## W(110) (clean surface), surface W atom (bonded to 10 W, and to Cl of the adsorbate; level with the adsorbate-free surface's top heavy atom; one of 4 alike) beside reacted BCl3 (split into BCl (on W) and 2 × Cl (on W)), surface coverage 0.88 nm⁻²
RPBE ΔSCF on r2SCAN+rVV10 geometries results
remark: its lab check passed, but had no case like this; other products may be lower
core-level W 4f7/2 binding energy (from the Fermi level, calibrated to one measured line): 31.23 eV
core-level W 4f7/2 binding-energy shift (relative to the substrate's own line): -0.17 eV